Computed values

| Formula | System | Functional | Remark | Ga 2p3/2 binding energy (referenced to the vacuum level of the adsorbate-free surface, calibrated to one measured line) [eV] |
|---|---|---|---|---|
| clean (010) surface of β-Ga2O3 | surface Ga atom (bonded to H and 3 O; 0.1 Å above the adsorbate-free surface's top heavy atom) beside reacted H2 (split into H (on Ga) and H (on O)), 0.73 nm⁻² coverage | HSE06 ΔSCF on r2SCAN+rVV10 geometries | its lab check passed, but had no case like this; the surface is metastable, as it has a lower form; its calibration, in a metal, may not carry over; other products may be lower | 1122.36 |